{"compound": "B at the Σ7(321)[-111] symmetric tilt GB in fcc Ir", "system": "1.21 solutes per nm² of boundary", "method": "DFT (r2SCAN)", "remark": "this method missed its lab check", "segregation energy at the most stable site, relative to the most stable site in bulk Ir (negative = bound) [eV]": -1.63}